Computed values

PBEsol predicts that molybdenum disilicide (I4/mmm) (C11b lattice, tensile axis [100], 4 GPa isotropic pressure maintained, all other σij relaxed, σ and ε taken from the pressurized state) (remark: not checked against measurements; in r2SCAN an instability sets in before the peak) has an ideal tensile strength σ_ideal at the first Cauchy stress maximum of 38.4 GPa and an ε_eng at peak tensile stress of 15 %. ωB97M-V/SMD//B3LYP-D4 with 12 explicit outer waters predicts that the substitution of NH3 for H2O in aqueous [Hg(H2O)6]²⁺ to form [Hg(NH3)(H2O)5]²⁺ (remark: this method missed its lab check; the method's mean absolute error on like measurements is 1.8 log units) has a log₁₀ K_bind (25 °C) of 8.9 and a ΔG° of reaction at 25 °C of -50.7 kJ/mol. HISS gives a near-interface N dangling bond back-bonded to two Ga and one Al for Si3N4 on polar Al0.25Ga0.75N faces (1.0 Å into the Al0.25Ga0.75N from interface 2, the N face, (000-1), of Al0.25Ga0.75N against Si3N4, total charge 0, reaction: N• + H2 → N-H + H) (remark: one path at one site in one model; the dangling bond's spin starts on another atom; the bonds that change differ from those named; the released atom ends up bonded, not free; an end point may not be fully relaxed; not checked against measurements) a reaction energy ΔEr with non-interacting reactants and non-interacting products of 0.18 eV. r2SCAN gives a Ga atom (bonded to 4 O; 3.91 Å from the defect) at interstitial H (charge +1; as a hydroxyl; nearest metals Ga at 2.4 Å, Ga at 2.5 Å, Ga at 2.6 Å, Ga at 2.6 Å and Ga at 2.7 Å) in amorphous Ga2O3 (remark: such values missed their lab check; a learned potential made the glass) a ⁷¹Ga quadrupole coupling constant (C_Q) of -5.2 MHz and a η (EFG) of 0.40. optB88-vdW//rev-vdW-DF2 gives the reaction Rh(MeCp)(chd)(g) + 6 (CH3)2NNH2(g) → Rh(s) + C6H6(g) + 6 CH3NCH2(g) + 6 HCN(g) + 21/2 H2(g) (chd: 1,3-cyclohexadiene) (remark: this method missed its lab check, putting depositions too far uphill) an electronic energy change of the reaction, ΔE of 9.79 eV, a free energy of reaction, ΔGr, at 200 °C and a partial pressure of 1 bar for each gas of -4.67 eV, a free energy of reaction, ΔGr, at 300 °C and a partial pressure of 1 bar for each gas of -7.05 eV and a free energy of reaction, ΔGr, at 400 °C and a partial pressure of 1 bar for each gas of -9.47 eV. HSE06 gives N_i in 3C-gallium phosphide a N–P nearest-neighbour bond length for charge +1 of 1.70 Å, a N–P nearest-neighbour bond length for charge 0 of 1.62 Å and a N–P nearest-neighbour bond length for charge -1 of 1.62 Å. RPBE on r2SCAN geometries gives Si_Al in nickel monoaluminide (Pm-3m) (remark: not checked against measurements) a heat of solution of silicon (references: bulk Si and bulk Al) of 0.37 eV. RPBE ΔSCF on r2SCAN+rVV10 geometries gives a C atom (in C4MoO4; bonded to O and Mo, and to Ir of the surface) of reacted Mo(CO)6 (split into C4MoO4 (on Ir) and 2 × CO (on Ir)) on Ir(111) (clean surface) (at a coverage of 0.98/nm²) (remark: not checked against measurements; other products may be lower) a C 1s core-level shift (work function of the adsorbate-free surface added) with respect to C bound to O and Mo in gaseous molybdenum hexacarbonyl of -2.41 eV. rev-vdW-DF2 predicts that the reaction NH3* + O* → NH2* + OH* on Si-terminated TaSi2(10-12) (remark: this method missed its lab check; the surface itself rearranges; the barrier may be too low, as DFT didn't follow the whole path) has an activation energy relative to the separately adsorbed reactants of 0.80 eV. transition-state theory on r2SCAN+rVV10 predicts that the reaction O-H* + Ru(tmm)(CO)3 → O-Ru(CO)3(tmm·H)* (Ru(tmm)(CO)3 = tricarbonyl(trimethylenemethane)ruthenium) at a full inhibitor layer of butylphosphonic acid (bound by BuPO3H2 + OH* → PC4H10O3* + H2O; 5.4 per nm²), less one molecule per cell, on non-crystalline Al2O3 with 7.2 surface OH groups per square nanometer (10 Pa gas pressure, 1.11 nm² cell) (remark: not checked against measurements; from a constrained structure, not a true saddle; one patch of a glass that a learned potential made; the final products' energy is unknown; the reference layer relaxed to a lower form; the slab has a lower form; with estimated vibrations) has a log10 of the site-normalized net reaction rate in s⁻¹ at 150 °C, with competing channels neglected of -79.3, a log10 of the site-normalized net reaction rate in s⁻¹ at 250 °C, with competing channels neglected of -64.5 and a log10 of the site-normalized net reaction rate in s⁻¹ at 350 °C, with competing channels neglected of -54.4. optB88-vdW//rev-vdW-DF2 predicts that adsorbed SiCl2I on Si-terminated Mo5Si3(110) (remark: the same calculation in rev-vdW-DF2 missed its lab check) has a reaction energy of formation from gaseous HCl, SiH4, HI and H2 of -3.62 eV. harmonic transition-state theory on optB88-vdW//rev-vdW-DF2 predicts that the reaction CH3NCH2* → CH3NCH* + H* on Si-terminated MnP-type RhSi(011) (axes b < a < c) (remark: the same calculation in rev-vdW-DF2 missed its lab check on barriers) has a log10 k_fwd (s⁻¹) at 200 °C of 6.2, a log10 k_fwd (s⁻¹) at 300 °C of 7.2, a log10 k_fwd (s⁻¹) at 400 °C of 7.9, a common logarithm of the rate constant of the back reaction in s⁻¹ per site, at 300 °C and unit coverages of 6.8 and a log10 γ at 300 °C, γ = reaction probability per gas-surface collision of 0.0.